1. gaseous MoOBr4, name: tetrabromooxomolybdenum: ωB97M-V//ωB97X-D3(BJ) Br 4p share of the orbital emptied by vertical ionization 100 %, root-mean-square radius of the orbital emptied by vertical ionization 2.4 Å
2. monoclinic hafnium oxide, nitrogen replacing oxygen, charge +2, spin 1/2, on the O site with 3 Hf at a mean 2.08 Å, about C1 symmetry, nucleus: N with 1 O at 1.39 Å and 2 Hf at 2.14 to 2.24 Å, part of the defect and with the most spin: HSE principal ¹⁴N hyperfine value (smallest in size) -5.35 MHz, principal ¹⁴N hyperfine value (middle in size) -7.70 MHz, principal ¹⁴N hyperfine value (largest in size) 115 MHz, core-polarization part of the isotropic ¹⁴N hyperfine coupling -40.3 MHz
3. a-In-Ga-O (cation ratio In:Ga = 1:1), O atom (bonded to 1 In and 2 Ga; 2.51 Å from the defect) at an O vacancy (charge +2; the missing O was bonded to 3 In; nearest metals In at 1.9 Å, In at 2.3 Å, In at 2.4 Å, In at 3.1 Å and Ga at 3.2 Å): r²SCAN (remark: not checked against measurements; a learned potential made the glass; without the cell's charged background, about 0.2 eV higher per unit of positive charge; with the core hole its sign may differ) initial-state O 1s binding-energy shift (relative to its element's mean in the defect-free film) 0.61 eV, initial-state O 1s binding-energy shift (relative to the same atom without the defect) 0.44 eV
4. gas-phase reaction Ti(NMe2)3(OAc) → Ti(NMe2)3 + OAc: a collision-limit estimate on ωB97M(2)//PBE0-D3(BJ) (remark: not checked against measurements) log10 of an upper bound on the high-pressure rate constant in s⁻¹ (200 °C) -35.1, log10 of an upper bound on the high-pressure rate constant in s⁻¹ (300 °C) -25.5, log10 of an upper bound on the high-pressure rate constant in s⁻¹ (400 °C) -18.7
5. TiN(100) (clean surface), Cl atom (in Cl2Hf; bonded to Hf, and to Ti of the surface; one of 2 alike) of the adsorbed product of the step HfCl3* → HfCl2* + Cl* (earlier: HfCl4 dissociates at its bond to Cl), at a coverage of 0.86/nm²: r2SCAN ΔSCF on r2SCAN+rVV10 geometries (remark: its lab check passed, but had no case like this; the product may have lower forms) core-level Cl 2p3/2 binding energy (from the Fermi level, calibrated to one measured line) 199.64 eV
6. CH2C(CH)N* dissociation to CH2CCH* and N* on NiSi(010) with mixed Ni/Si termination (indexed with b < a < c): harmonic transition-state theory on optB88-vdW//rev-vdW-DF2 (remark: the same calculation in rev-vdW-DF2 missed its lab check on barriers) log10 of the forward rate constant in s⁻¹ (200 °C) -0.1, log10 of the forward rate constant in s⁻¹ (300 °C) 2.3, log10 of the forward rate constant in s⁻¹ (400 °C) 4.0, log10 of the backward rate constant in s⁻¹ (300 °C, per site at unit coverages) -5.9
7. additional N atom in a-Ti42Si8N50, in one cell, at the highest saddle of the easiest endless path, with nearby atoms Ti 1.89, Ti 1.99, Si 2.21 Å away, without zero-point energy: RPBE on rescaled r2SCAN geometries (remark: not checked against measurements; the glass itself settled at a site, which makes this unsure; exchange with the host's own atoms wasn't searched, and may be easier; for H in metallic glasses such barriers are mostly above the measured ones; a learned potential made the glass) activation energy of diffusion 3.33 eV
8. Al(C2H5)2* + TaBr5* → Al(C2H5)2Br* + TaBr4* step on the (110) surface of Al3Ta with Al termination: optB88-vdW//rev-vdW-DF2 (remark: this method puts whole depositions too far uphill) reaction energy (each species adsorbed separately) -1.56 eV
9. amorphous Al2O3 with 7.2 OH per nm², carrying the product of Mo(cht)(CO)3 → Mo(cht)(CO)2* + CO, reaction Mo(cht)(CO)2* + H2 → MoH(CO)2(cht·H)*, in-plane cell area 1.11 nm²: HSE06-D3(BJ)//r2SCAN+rVV10 (remark: not checked against measurements; a higher saddle may lie on the way; one patch of a glass that a learned potential made; the slab has a lower form) activation barrier (from the adsorbed state) 1.31 eV, transition-state energy (relative to the separated reactants) 1.16 eV
10. gas-phase reaction SnH3(iPr) → SnH3 + iPr: a collision-limit estimate on PBE0-D3(BJ) (remark: not checked against measurements) log10 of an upper bound on the high-pressure rate constant in s⁻¹ (200 °C) -7.8, log10 of an upper bound on the high-pressure rate constant in s⁻¹ (300 °C) -3.2, log10 of an upper bound on the high-pressure rate constant in s⁻¹ (400 °C) 0.1
11. the gas-phase dissociative electron attachment e⁻ + NbCl4(NCO) → NbCl4⁻ + NCO: ωB97M-V//ωB97X-D3(BJ) (remark: not checked against measurements; far from the other functionals) thermochemical threshold energy at 0 K 0.27 eV
12. Al(acac)I adsorbed on Al/Rh-terminated RhAl(110), acac: acetylacetonate: rev-vdW-DF2 (remark: this method missed its lab check; a pose with a barely broken bond is lower; some starts fell apart, so it may be short-lived) formation energy (against Al(s), CH4(g), H2O(g), HI(g) and H2(g)) 0.30 eV
13. low-quartz SiO2 (0001) surface capped with F at 9.7 atoms per nm², etch step (*O)SiF3 + HF(g) + H2O(g) → *OH + H2O(g) + SiF4(g) (HF breaking the last Si-O back bond, with H2O as the proton's relay; once the site has reacted with 1 HF), A_cell = 1.44 nm²: HSE06-D3(BJ)//r2SCAN+rVV10 with a ωB97M-V cluster correction (remark: not checked against measurements) co-adsorption energy of both molecules before reaction (negative if bound) -0.67 eV, reaction energy (from the separated reactants to the separated products) -0.07 eV, reaction energy (from the separated reactants to the adsorbed products, before desorption) -1.09 eV, desorption energy of both gaseous products 1.02 eV
14. 4H-SiC(0001), with one H on each top Si atom, etch step (*C)3SiH + H2O(g) + H2O(g) → (*C)3Si(OH) + H2(g) + H2O(g) (H2O replacing H, with a second H2O as the proton's relay), 0.98 nm² cell: rev-vdW-DF2//r2SCAN+rVV10 (remark: r2SCAN+rVV10 missed its lab check on barriers; on the hexagonally stacked one of this polytype's two terraces) activation barrier (from the adsorbed state) 1.28 eV, transition-state energy (relative to the separated reactants) 0.84 eV, reverse barrier (from the adsorbed products) 2.02 eV
15. a 6-atom Mo cluster on monolayer MoSe2, lowest form found, unreacted with the surface: rev-vdW-DF2 (remark: the same calculation in r2SCAN+rVV10 missed its lab check; rests on an intact structure that is metastable against reacting with the surface) binding energy per atom against isolated adatoms (positive if bound) 3.03 eV, energy to detach one atom as an isolated adatom 4.21 eV, energy per atom relative to the bulk metal 2.60 eV, binding energy per atom against free atoms (positive if bound) 4.16 eV, energy to split into adsorbed clusters of 4 and 2 atoms 4.51 eV, energy to split into adsorbed clusters of 3 and 3 atoms 5.46 eV
16. Ti-doped polar orthorhombic ZrO2 (Pca2₁) with Ti on 3.12% of cation sites, fully relaxed, single Zr31TiO64 SQS: r2SCAN+rVV10 (remark: not checked against measurements) lattice constant a 5.267 Å, lattice constant b 5.050 Å, lattice constant c 5.075 Å